{"formula": "YHSe2", "case": "point defect V(Y)^0 in a sheet, 32-atom cell", "xc": "TASK", "remark": "doubtful", "electron affinity [eV]": 5.1}